DFT results

Task: estimate the r2SCAN result for O_i in a-InGaZnO4 (quench rate 3 K/ps) (at a site where it rests at charge 0 as a peroxide ion, with O bonded to Ga at 1.98 Å, In at 2.39 Å, In at 2.48 Å, and O bonded to Zn at 2.09 Å, Zn at 2.12 Å, Ga at 2.13 Å) (remark: a learned potential made the glass; not checked against measurements, and a related check on crystals missed; the RPA puts such levels lower in energy; one site in one model; includes a lasting rearrangement of the glass).
Answer: (0/2−) defect level below the bottom of the conduction band 0.59 eV

Task: estimate the PBEsol ΔSCF on r2SCAN+rVV10 geometries result for a Hf atom (in a molecule with no bond to the surface; bonded to 4 N) of intact adsorbed Hf(NEtMe)4 on α-cristobalite SiO2(101) with 4.9 single silanols per nm² (coverage 0.61 per nm²) (remark: its lab check passed, but had no case like this; its calibration, in a metal, may not carry over; at best metastable, as a reacted form is lower; less sure for a transition metal in a compound).
Answer: Hf 4f7/2 core-level binding energy (CLBE, from the surface's pre-adsorption vacuum level, aligned to one measured peak) 20.06 eV